Simulation summary

At the r2SCAN level, Ca5Ag2Bi (I4/mcm) shows a shear modulus G of 17 GPa and a Young's modulus of 43 GPa. According to r²SCAN+U, pseudobrookite Sc2TiO5 has a shear modulus G of 70 GPa and a Young's modulus of 185 GPa. At the r²SCAN+rVV10 level, Cd1 O4 Sc2 (Fd-3m) shows a shear modulus G of 58 GPa and a Young's modulus of 156 GPa. According to r²SCAN+rVV10, Sb1 Te1 Y1 (P4/nmm) has a shear modulus G of 33 GPa and a Young's modulus of 84 GPa. At the r²SCAN+rVV10 level, Al1 In4 Li1 Se8 (P-42m) shows a shear modulus G of 17 GPa and a Young's modulus of 43 GPa. At the r2SCAN level, Hf2 Mg1 N3 (Pnma) shows a shear modulus G of 183 GPa and a Young's modulus of 439 GPa. At the r2SCAN level, Al2 Mo1 Ti3 (P-3m1) shows a shear modulus G of 76 GPa and a Young's modulus of 193 GPa. According to r2SCAN, Ga1 Sc1 (Cmcm) has a shear modulus G of 52 GPa and a Young's modulus of 129 GPa. According to r2SCAN, zinc pyroarsenate (C2/c) has a shear modulus G of 38 GPa and a Young's modulus of 96 GPa. At the r2SCAN level, Bi4 O11 Ta2 (P-1) shows a shear modulus G of 48 GPa and a Young's modulus of 122 GPa. At the r2SCAN level, Sr4 Zn1 (I4/mmm) shows a shear modulus G of 10 GPa and a Young's modulus of 24 GPa. According to r²SCAN+U, NiNb2O6 (Pbcn) has a shear modulus G of 76 GPa and a Young's modulus of 199 GPa.